crystal; space group; case; functional; remark; result
NbAl3; I4/mmm, #139; vacancy-assisted sodium migration, Al sublattice, paired with V_Al, rich limits at the elemental references or the onset of spontaneous vacancy formation, other compounds not considered; r2SCAN; "this method missed its lab check; an upper bound; diffusion in real samples may be far faster"; "activation energy of diffusion with equilibrium vacancies, Nb-rich 3.30 eV; activation energy of diffusion with equilibrium vacancies, Al-rich 3.94 eV"
RuSi; Pm-3m, #221; vacancy-assisted rhodium migration, Si sublattice, paired with V_Si, rich limits at the elemental references or the onset of spontaneous vacancy formation, other compounds not considered; optB86b-vdW on r²SCAN geometries; "the same calculation in r2SCAN missed its lab check; an upper bound; diffusion in real samples may be far faster"; "activation energy of diffusion with equilibrium vacancies, Ru-rich 1.92 eV; activation energy of diffusion with equilibrium vacancies, Si-rich 2.52 eV"
TiSi; Pnma; Ni migration by the vacancy mechanism, on Si's site, paired with a vacancy of Si, axes b < c < a, rich limits set by the pure elements or spontaneous vacancies, ignoring other compounds; optB86b-vdW on r²SCAN geometries; "the same calculation in r2SCAN missed its lab check; an upper bound; diffusion in real samples may be far faster"; "activation energy of diffusion with equilibrium vacancies, Ti-rich 3.83 eV; activation energy of diffusion with equilibrium vacancies, Si-rich 5.37 eV"
Pd2Si; P-62m, #189; vacancy-assisted nickel migration, Pd sublattice, paired with V_Pd, rich limits at the elemental references or the onset of spontaneous vacancy formation, other compounds not considered; PBEsol on r²SCAN geometries; "the same calculation in r2SCAN missed its lab check; diffusion in real samples may be far faster"; "activation energy of diffusion with equilibrium vacancies, Pd-rich 3.03 eV; activation energy of diffusion with equilibrium vacancies, Si-rich 1.89 eV"
RuTi; Pm-3m, #221; vacancy-assisted zinc migration, Ti sublattice, paired with V_Ti, rich limits at the elemental references or the onset of spontaneous vacancy formation, other compounds not considered; PBEsol on r²SCAN geometries; "the same calculation in r2SCAN missed its lab check; may not be converged with the cell's size; an upper bound; diffusion in real samples may be far faster"; "activation energy of diffusion with equilibrium vacancies, Ru-rich 5.21 eV; activation energy of diffusion with equilibrium vacancies, Ti-rich 6.72 eV"
TaC; Fm-3m, #225; vacancy-assisted gallium migration, C sublattice, paired with V_C, rich limits at the elemental references or the onset of spontaneous vacancy formation, other compounds not considered; PBEsol on r²SCAN geometries; "the same calculation in r2SCAN missed its lab check; diffusion in real samples may be far faster"; "activation energy of diffusion with equilibrium vacancies, Ta-rich 3.35 eV; activation energy of diffusion with equilibrium vacancies, C-rich 3.78 eV"
ScAl; Pm-3m; Ti migration by the vacancy mechanism, on Al's site, paired with a vacancy of Al, rich limits set by the pure elements or spontaneous vacancies, ignoring other compounds; RPBE on r²SCAN geometries; "the same calculation in r2SCAN missed its lab check; the whole cell distorts, so it may depend on the cell's size; an upper bound; diffusion in real samples may be far faster"; "activation energy of diffusion with equilibrium vacancies, Sc-rich 3.02 eV; activation energy of diffusion with equilibrium vacancies, Al-rich 3.88 eV"
Ru2Al3; I4/mmm; Ti migration by the vacancy mechanism, on Al's site, paired with a vacancy of Al, rich limits set by the pure elements or spontaneous vacancies, ignoring other compounds; optB86b-vdW on r²SCAN geometries; "the same calculation in r2SCAN missed its lab check; a lower, disordered structure isn't counted; an upper bound; diffusion in real samples may be far faster"; "activation energy of diffusion with equilibrium vacancies, Ru-rich 2.78 eV; activation energy of diffusion with equilibrium vacancies, Al-rich 3.89 eV"
NbSi2; P6_222, #180; vacancy-assisted copper migration, Si sublattice, paired with V_Si, rich limits at the elemental references or the onset of spontaneous vacancy formation, other compounds not considered; PBEsol on r²SCAN geometries; "the same calculation in r2SCAN missed its lab check; diffusion in real samples may be far faster"; "activation energy of diffusion with equilibrium vacancies, Nb-rich 2.70 eV; activation energy of diffusion with equilibrium vacancies, Si-rich 3.69 eV"
MoSi2; I4/mmm; Sb migration by the vacancy mechanism, on Si's site, paired with a vacancy of Si, rich limits set by the pure elements or spontaneous vacancies, ignoring other compounds; optB86b-vdW on r²SCAN geometries; "the same calculation in r2SCAN missed its lab check; may not be converged with the cell's size; diffusion in real samples may be far faster"; "activation energy of diffusion with equilibrium vacancies, Mo-rich 1.57 eV; activation energy of diffusion with equilibrium vacancies, Si-rich 2.26 eV"
CuAl2; I4/mcm; Sb migration by the vacancy mechanism, on Al's site, paired with a vacancy of Al, rich limits set by the pure elements or spontaneous vacancies, ignoring other compounds; RPBE on r²SCAN geometries; "the same calculation in r2SCAN missed its lab check; an upper bound; diffusion in real samples may be far faster"; "activation energy of diffusion with equilibrium vacancies, Cu-rich 1.50 eV; activation energy of diffusion with equilibrium vacancies, Al-rich 1.72 eV"